First-principles data

## cubic Ta12SnAu3 (Fm-3, no. 202)
r²SCAN results
volume per atom: 18 Å3/atom

## tetragonal CaPdPtGe2 (I-4m2, no. 119), neutral Ge vacancy defect (Vac(Ge)), simulation box of 25 atoms
HSE results
density of states N(E) averaged over approximately EF ± 0.4 eV: 0.335 states/eV per atom